## ZrCoSi2 [R-3m, no. 166]
DFT-r2SCAN results
calculated bandgap energy: 0.00 eV

## Na2HgSe2 [I4/mmm, no. 139]
DFT-HSE06 results
calculated bandgap energy: 1.96 eV

## NiAs-type beryllium sulphide
rev-vdW-DF2 results
calculated bandgap energy: 1.52 eV
measured: BeS (F-43m): band gap = 5.5 eV

## Al3PAsSb [C222, no. 21], -2% uniaxial strain along [010]
optB88-vdW results
calculated bandgap energy: 1.07 eV

## MgB2SiN4 [I-42m, no. 121]
DFT-HSE06 results
calculated bandgap energy: 4.29 eV

## NaLiBe2P2 [P-3m1, no. 164]
WC results
calculated bandgap energy: 1.47 eV

## PdNi2Ga [P4/mmm, no. 123]
DFT-HSE06 results
remark: doubtful: it relaxed to a cell whose proportions differ from the given one's by over 8%
calculated bandgap energy: 0.00 eV

## RbMgAuS2 [Cmme, no. 67]
DFT-HSE06 results
calculated bandgap energy: 3.18 eV

## SnGe3Se2STe [Pm, no. 6]
DFT-HSE06 results
calculated bandgap energy: 0.90 eV

## Ga3In2P4Sb [Cm, no. 8]
DFT-r2SCAN results
calculated bandgap energy: 1.05 eV

## V2TiWS8 [Pmm2, no. 25]
r2SCAN+D3(BJ) results
calculated bandgap energy: 0.00 eV

## MgGeSe3 [R-3, no. 148]
DFT-r2SCAN results
calculated bandgap energy: 0.22 eV